Calculated properties

gas-phase ion-pair formation e⁻ + HfI(NMe2) → Hf(NMe2)⁺ + I⁻ + e⁻; r2SCAN-D4//ωB97X-D3(BJ) (remark: not checked against measurements); thermochemical reaction threshold ΔE(0 K) 6.67 eV
gas-phase dissociation Rh(MeCp)(CO)2 → Rh(CO)2 + MeCp; ωB97M-V//ωB97X-D3(BJ) (remark: not checked against measurements); bond strength (BDE, 0 K) 3.69 eV
La4RuCd in F-43m, r2SCAN structure; PBEsol + Boltzmann transport with a constant mean free path (remark: not checked against measurements); transverse ordinary magnetoresistance Δρ/ρ_0 (three-axis mean, B × mean free path = 100 T·nm) 6.4 %; transverse ordinary magnetoresistance Δρ/ρ_0 (three-axis mean, B × mean free path = 1000 T·nm) 140 %; orbital magnetoresistance with field parallel to current (average of three axes, B times mean free path = 100 T nm) 3.4 %; orbital magnetoresistance with field parallel to current (average of three axes, B times mean free path = 1000 T nm) 37 %
attack of HCl(aq) that breaks the Si–N bond of Si(OH)3-NHSiH3 (a cluster representing silicon nitride), alternative to the most favorable pathway found, direct with no intermediate adduct, 3 additional explicit H₂O, 1 M preformed etchant complex; DLPNO-CCSD(T)/CBS//B3LYP-D4 plus ωB97M-V/SMD solvation (remark: this method missed its lab check; ωB97M-V's Si-N barriers are far below those from measured etch rates); Gibbs free energy of activation ΔG‡ at 25 °C for the greatest climb from the reactants or any previously reached minimum 50.4 kJ/mol
an O vacancy in amorphous In-Ga-Zn oxide (In:Ga:Zn = 2:1:2); DD-PBE0 (remark: a learned potential made the glass; may be too deep; leaves out levels buried in the valence band; some of its traps are shallow in r2SCAN, and may ionise in a larger cell); σ of the occupied KS defect level over sites, charge 0 0.39 eV
ZrO2 (Pca2₁), -2% biaxially strained (111) film, homogeneous polarization reversal by polar/spacer layer interchange; PBEsol (remark: not checked against measurements); polarization reversal barrier 32.5 meV per formula unit; ferroelectric polarization P_s along c, half of the total reversal 2P_s 58.6 μC/cm²
the gas-phase dissociative ionization e⁻ + BMe2(OSiMe3) → BMe2 + OSiMe3⁺ (rearranged) + 2 e⁻; ωB97M-V//ωB97X-D3(BJ) (remark: not checked against measurements); thermochemical reaction threshold ΔE(0 K) 12.42 eV
polar orthorhombic (Pca21) HfO2 with Y on 12.5% of the cation sites and compensating vacancies on 3.12% of the O sites, stress-free, one quasi-random Hf28Y4O62 cell, single domain, axis 1 the long one and 3 along the polarization as counted from fluorite; LDA (remark: not checked against measurements); elastic modulus C11 359 GPa; elastic modulus C22 395 GPa; elastic modulus C33 398 GPa; elastic modulus C23 141 GPa; elastic modulus C13 131 GPa; elastic modulus C12 160 GPa
AlN in P6_3mc, hexagonal, vacancy on the Al sublattice at a threading edge dislocation (Burgers vector a), Burgers vector 1/3⟨11-20⟩, line along [0001], glide plane (1-100), core structure: 4 ring, one defect per 10.0 Å of line; r2SCAN (remark: this method missed its lab check in Si; may include the metastable core's own relaxation); defect–dislocation binding energy at midgap E_F, q = -1 at the core and q = -2 in the bulk, positive for attraction 4.42 eV; defect–dislocation binding energy for q = +1, positive for attraction 6.03 eV; defect–dislocation binding energy for q = 0, positive for attraction 4.70 eV; defect–dislocation binding energy for q = -1, positive for attraction 4.98 eV; defect–dislocation binding energy for q = -2, positive for attraction 4.65 eV; defect–dislocation binding energy for q = -3, positive for attraction 4.07 eV
monoclinic HfO2 in P21/c, Te on O's site, on the O site with 4 Hf neighbours at a mean 2.20 Å, net spin 1 μB at charge +3 and 0 μB at charge +2, in a metastable form at charge +2; HISS (remark: it has rearranged away from the named sites; one charge is never the lowest (negative U); such barriers missed their lab check, and real ones can be far lower); classical electron capture barrier at charge +3 from the configuration coordinate diagram 0.97 eV; Marcus activation energy for electron capture by the defect in charge state +3 0.98 eV
Mo (110), bare, reaction MoCl5 → MoCl4* + Cl* at a full inhibitor layer of butanoic acid (bound by nPrCOOH → C4H7O* + O* + ½ H2; 3.9 per nm²), less one molecule per cell,, 1.54 nm² supercell; optB88-vdW//r2SCAN+rVV10 (remark: not checked against measurements; other bonds change too); ΔE_TS (vs. separated reactants) -2.65 eV; ΔE_rxn (separated reactants → adsorbed products) -3.33 eV
O_i in a-In2O3, peroxo species when q = 0, r(O–In) = 2.23, 2.31, 2.49 Å and, for the partner atom, r(O′–In) = 2.16, 2.43 Å; HSE06 (relaxed in HSE06) (remark: a learned potential made the glass; not checked against measurements, and a related check on crystals missed; one site in one model); (0/-) acceptor level below the conduction band 0.15 eV; (-/2-) double acceptor level below the conduction band 0.82 eV; (0/2-) transition level above the valence band 1.56 eV; acceptor ionization energy (0/-) 1.89 eV; (-/2-) double acceptor level above the valence band 1.23 eV
perovskite SrTiO3 with 1 Sr replaced by Ba in a supercell of 4 formula units, (001) film clamped to the lattice of SrMoO3, space group Pm, pseudocubic axes a ≤ b, single domain at 0 K and fixed strain; LDA (remark: the same calculation in r2SCAN+rVV10 missed its lab check; for one orientation of the dopants; the cell is polar, so this may be a frozen ferroelectric's response; omits the quantum motion that keeps real SrTiO3 non-polar); orientationally averaged static dielectric constant 132; static out-of-plane permittivity 172; static dielectric constant along a 109; static dielectric constant along b 116; static dielectric constant along c 172
a parallel bilayer of MgCl2 on H-MoTe2 in AbA BcA stacking, sites lettered from the bottom, anions in capitals, strained to a common lattice; rev-vdW-DF2 with spin-orbit coupling (remark: not checked against measurements); valence band maximum at the K point with respect to the top-surface vacuum level -4.825 eV; fraction of the VBM probability density in layer 1 from the bottom 100 %; fraction of the VBM probability density in layer 2 from the bottom 0.00 %; K-point conduction-band minimum (CBM) measured from the upper-surface vacuum level -3.890 eV; layer 1 contribution to the CBM (layers counted from the bottom) 100 %; layer 2 contribution to the CBM (layers counted from the bottom) 0.00 %
AlN, layered hexagonal, buckling suppressed by constraint, B dopant on 16.7% of cation sites, epitaxial constraint: wurtzite-phase (0001), biaxial strain +3%, single quasirandom configuration, Al40B8N48; HSE06 on r2SCAN+rVV10 geometries (remark: this method missed its lab check); calculated VBM–CBM gap (counting any defect levels) 4.55 eV
Ir(CH3C(O)CHC(CH2)O) on the Al/Ir-terminated IrAl(110) surface; rev-vdW-DF2; longest intra-adsorbate C-C bond length 1.51 Å; longest C-O bond length in the adsorbate 1.38 Å
amorphous Al2O3 film surface with an areal OH density of 7.2/nm², methoxytrimethylsilane adsorbed, 1.11 nm² supercell; r2SCAN+rVV10 (remark: not checked against measurements; one patch of a glass that a learned potential made; the slab has a lower form); molecular adsorption energy (negative if bound) -1.19 eV
cubic BAs in F-43m, vacancy of B, net spin 1 μB at charge -2 and 0 μB at charge -3; HISS + one-dimensional multiphonon theory with HSE06 coupling (remark: such values missed their lab check badly, and real capture can be far faster); direct NMP electron capture cross section, 300 K, charge state -2 1.4e-20 cm²
H + RhCl3 → HCl + RhCl2 (abstraction, gas phase); transition-state theory with Eckart tunneling on PBE0-D3(BJ)//ωB97X-D3(BJ) (remark: not checked against measurements; in ωB97M-V at 300 °C it's limited by collisions, so only an upper bound; a ground state's spin is unsure; needs a change of spin, so may be far slower; overstated, as the saddle lies below the reactants); log10 k (100 °C, doublet channel, high-pressure limit, k in cm³ molecule⁻¹ s⁻¹) -8.7; log10 k (200 °C, doublet channel, high-pressure limit, k in cm³ molecule⁻¹ s⁻¹) -8.6; log10 k (300 °C, doublet channel, high-pressure limit, k in cm³ molecule⁻¹ s⁻¹) -8.6; log10 k (400 °C, doublet channel, high-pressure limit, k in cm³ molecule⁻¹ s⁻¹) -8.5
a free-standing (001) film of 8 cation layers cut from polar orthorhombic (Pca21) Hf0.5Zr0.5O2, polar axis c, Hf and Zr in alternate planes, with 2 × (O replaced by 2 F) on each face per 26 Å² cell, faces named by its polarization as cut; LDA on r2SCAN+rVV10 geometries (remark: not checked against measurements); total energy of the corresponding bulk phase relative to the bulk m-phase (P21/c) 43.9 meV per cation
the reaction SiH3N(CH3)2* → SiH2N(CH3)2* + H* on Si-terminated MnP-type RhSi(011) (axes b < a < c); harmonic transition-state theory on r2SCAN+rVV10//rev-vdW-DF2 (remark: the same calculation in rev-vdW-DF2 missed its lab check on barriers; it probably has a faster way to split); base-10 logarithm of the forward reaction rate constant in s⁻¹ at 200 °C 12.6; base-10 logarithm of the forward reaction rate constant in s⁻¹ at 300 °C 12.7; base-10 logarithm of the forward reaction rate constant in s⁻¹ at 400 °C 12.8; 300 °C reverse rate constant per site at unit coverages, log10(k/s⁻¹) 4.5; log10 γ at 300 °C, γ = reaction probability per gas-surface collision 0.0
aqueous cleavage of the Si-O bond of Si(CH3)3-OSi(OH)3 (a cluster model of a silylated oxide or low-k film) by HO2⁻ (keeping its O-O bond), with 3 extra explicit water molecules and 1 M etchant, via an associative route; ωB97M-V/C-PCM//B3LYP-D4 (remark: this method missed its lab check); G_rel of the reactant complex (RC) at 25 °C, with the infinitely separated reactants set to zero -16.1 kJ/mol; Gibbs free energy of the intermediate (adduct) relative to the separated reactants at 25 °C 45.9 kJ/mol; relative free energy of TS2 at 25 °C (Si-O cleavage, separated reactants taken as zero) 60.6 kJ/mol; free energy of the product complex with respect to the isolated reactants at 25 °C 4.1 kJ/mol
the 180° domain wall on (100) in tetragonal BaTiO3, with a and b clamped to SrTiO3; r2SCAN (remark: the same calculation in r2SCAN+rVV10 missed its lab check); domain wall width 2ξ from a tanh fit 2.2 Å
reaction Mo(N(CH3)2)2* → Mo(N(CH3)2)* + N(CH3)2* on Si-terminated Mo3Si(110); rev-vdW-DF2 (remark: this method puts whole depositions too far uphill); reaction energy relative to isolated adsorbed species, without coadsorbate interactions 0.33 eV
dissociation of adsorbed CHCHCH into adsorbed C2H2 and CH on the Si-terminated CoSi2(111) surface; RPBE//rev-vdW-DF2; E_a from the adsorbed reactant 1.35 eV
H2(ads) → 2 H(ads) on mixed-terminated (Ni/Si) NiSi(111); rev-vdW-DF2 (remark: not checked against measurements); reaction energy relative to isolated adsorbed species, without coadsorbate interactions -1.15 eV
free pair of neutral titanium and osmium atoms, lowest-lying state found, measured from the free-atom dissociation limit; scalar-relativistic Hartree-Fock (remark: not checked against measurements; lacks spin-orbit coupling, which matters here); two-body interaction energy at 1 Å separation 133.6 eV; two-body interaction energy at 1.1 Å separation 80.63 eV; two-body interaction energy at 1.2 Å separation 48.51 eV; two-body interaction energy at 1.3 Å separation 28.85 eV; two-body interaction energy at 1.4 Å separation 17.13 eV; two-body interaction energy at 1.5 Å separation 10.49 eV
gas-phase dissociative electron attachment e⁻ + TeH(SiMe3) → Te(SiMe3) + H⁻; ωB97M-V//ωB97X-D3(BJ) (remark: not checked against measurements); thermochemical reaction threshold ΔE(0 K) 1.95 eV
SiH2I adsorbed on Si-terminated TaSi2(10-12); r2SCAN+rVV10//rev-vdW-DF2 (remark: the same calculation in rev-vdW-DF2 missed its lab check); formation energy taking SiH4(g), HI(g) and H2(g) as reference states -1.87 eV
bare, unpassivated amorphous InGaZnO4, surface Ga atom (bonded to 3 O, and to C of the adsorbate; 1.9 Å below the adsorbate-free surface's top heavy atom) beside intact adsorbed hexafluorobutadiene, at a coverage of 0.86/nm²; r2SCAN ΔSCF on r2SCAN+rVV10 geometries (remark: its lab check passed, but had no case like this; one small patch, and a learned potential made the glass; a bond of the surface opens); E_B(Ga 2p3/2) − E_B(substrate Ga 2p3/2) -0.14 eV; initial-state contribution to the substrate-referenced gallium 2p3/2 binding-energy shift -0.07 eV; final-state component of the Ga 2p3/2 CLS (referenced to the substrate line) -0.07 eV
the gas-phase dissociation HfCl(NMe2)3⁻ → Hf(NMe2)3 + Cl⁻; ωB97M-V//ωB97X-D3(BJ) (remark: not checked against measurements; the ion is at best metastable; a dipole-bound anion wouldn't show in this basis); dissociation energy at 0 K 1.72 eV
Ru (0001), bare, reaction [C5H6O2]H* + Hf(NMe2)4 → [C5H6O2]Hf(NMe2)3* + HNMe2 (Hf(NMe2)4 = tetrakis(dimethylamido)hafnium) at a full inhibitor layer of acetylacetone (enol) (bound by Hacac → C5H7O2* + ½ H2; 2.5 per nm²), less one molecule per cell,, in-plane cell area 1.57 nm², pressure of the gas 10 Pa; transition-state theory on rev-vdW-DF2//r2SCAN+rVV10 (remark: not checked against measurements; a higher saddle may lie on the way; an unconfirmed saddle; with estimated vibrations); Arrhenius activation energy for reaction from the adsorbed state (250 °C) 0.08 eV; base-10 logarithm of the unimolecular rate constant from the adsorbed state in s⁻¹ at 250 °C 7.8; log10 of the reverse rate constant in s⁻¹ at 250 °C 4.4; log10 of the reaction probability at 250 °C -4.5